## non-crystalline Ga-Zn oxide of metal composition Ga:Zn = 1:2, Ga atom (neighbours O at 1.83, 1.84 and 1.87 Å; H at 1.62 Å; nearest metal Zn at 2.78 Å; 1.62 Å from the defect) at an O vacancy with one H 2.1 Å away (charge +1; as H on metal; the missing O was bonded to 3 Ga; the metals nearest to the vacant site are Ga at 1.9 Å, Ga at 2.2 Å, Ga at 2.4 Å, Zn at 2.6 Å and Zn at 2.7 Å)
DFT (r2SCAN) results
remark: such values missed their lab check; a learned potential made the glass; the sign means little, as η is near 1
⁷¹Ga QCC (C_Q): 9.8 MHz
η (EFG): 0.86

## ZnO, O-site N next to Zn-site Ga, charge +1, spin 1/2, about Cs symmetry, nucleus: Ga with 3 O at 1.87 to 1.88 Å and 1 N at 1.89 Å, part of the defect, 1.89 Å from the atom with the most spin
r2SCAN on HSE06 geometries results
⁶⁹Ga quadrupolar coupling constant CQ: -18.1 MHz
∫(ρ↑ − ρ↓) dV over the atom's Voronoi cell: -0.003 electrons

## reaction Ir(C2H4)2(acac)(g) + 43/2 O3(g) → Ir(s) + 7 CO2(g) + 2 CO(g) + 43/2 O2(g) + 15/2 H2O(g), acac: acetylacetonate
rev-vdW-DF2 results
remark: this method missed its lab check, putting depositions too far uphill
ΔE_rxn (electronic): -71.49 eV
reaction free energy at 200 °C with each gas at 1 bar: -82.10 eV
reaction free energy at 300 °C with each gas at 1 bar: -84.35 eV
reaction free energy at 400 °C with each gas at 1 bar: -86.55 eV

## BaZrO3 perovskite (1 Ga replacing Zr, 1 H interstitial, 8-f.u. cell), lowest arrangement found, stress-free, space group P1, pseudocubic axes a ≤ b ≤ c, single domain at 0 K and fixed strain
DFT-PBEsol results
remark: the same calculation in r2SCAN+rVV10 missed its lab check; its symmetry isn't settled
lowest eigenvalue of ε(0): 45.3
intermediate principal value of the static permittivity tensor: 45.6
max. principal static k-value: 53.1

## clean Ge(001)-2×1, reaction PH2C(CH3)3(g) → PHC(CH3)3* + H* (dissociative adsorption) at neighbouring atoms of two dimers in one row (bare Ge and bare Ge), 2.56 nm² cell
transition-state theory on HSE06-D3(BJ)//r2SCAN+rVV10 results
remark: r2SCAN+rVV10 missed its lab check on barriers
base-10 logarithm of the rate constant (s⁻¹) at 300 °C, with the adsorbed state as the initial state: 5.3
base-10 logarithm of the rate constant (s⁻¹) at 400 °C, with the adsorbed state as the initial state: 6.5
base-10 logarithm of the rate constant (s⁻¹) at 500 °C, with the adsorbed state as the initial state: 7.3

## Ti-O bond breaking by H2O2(aq), without O-O scission, in TiO2 modeled as a Ti(OH)2F-OTi(OH)3 cluster, 3 further explicit waters, etchant at 1 mol/L, a path on which the metal first binds the new group
ωB97M-V/SMD//B3LYP-D4 results
remark: this method missed its lab check; the metal has fewer neighbors than in many solids, so may react far more easily than its film; the metal may hold too few waters; ωB97M-V's barriers on metals are below measured ones; forms with a further bridge, which can be much lower, were left out
effective activation Gibbs energy at 25 °C (maximum rise above the lowest preceding minimum, reactants included): 49.3 kJ/mol
per-bond log10 TST rate (rate in s⁻¹) for 1 M etchant at T = 25 °C: 4.2

## ZrO2 in the antipolar orthorhombic Pbca structure with a non-compensated O vacancy content of 1.56% (per O site), clamped to the polar phase's (001) plane at +2% biaxial strain, in its own lowest orientation, Zr32O63 cell
HSE06 on r2SCAN+rVV10 geometries results
remark: not checked against measurements
energy relative to the polar orthorhombic Pca2_1 film: -9.4 meV per formula unit

## GaP, Ga-site Hf, in its lowest form at each charge
DFT (r2SCAN) results
remark: not checked against measurements
one third of the trace of the isotropic elastic dipole tensor, Tr(P)/3, in the +1 charge state with the Fermi energy at the valence-band edge (positive if the defect expands the lattice): 7.1 eV